1. monoclinic CuY2P2O [C2/m, monoclinic], at 300 kelvin: DFT (r2SCAN) 100 × F_cubic/F_harmonic at classical thermal displacements 17, four-phonon percentage of the total scattering rate of heat-carrying phonons 9, percentage of κ_lat carried by phonon coherences 6
2. chalcopyrite BeGeN2, at 600 kelvin: DFT (r2SCAN) 100 × F_cubic/F_harmonic at classical thermal displacements 17, four-phonon percentage of the total scattering rate of heat-carrying phonons 4, percentage of κ_lat carried by phonon coherences 1
3. alpha-Al, at 300 kelvin: DFT (r2SCAN) 100 × F_cubic/F_harmonic at classical thermal displacements 19, four-phonon percentage of the total scattering rate of heat-carrying phonons 20, percentage of κ_lat carried by phonon coherences 0.00
4. monoclinic ZnBa2Si2O7 [C2/c, monoclinic], at 600 kelvin: DFT (r2SCAN) 100 × F_cubic/F_harmonic at classical thermal displacements 21, four-phonon percentage of the total scattering rate of heat-carrying phonons 12, percentage of κ_lat carried by phonon coherences 24